DFT results

We ran GGA-PBE on In3AlGa2P2As4 in C222 and found that its energy of mixing from In3Ga3P2As4 and In3Al3P2As4 in the P2 structure is 4.537 meV/atom.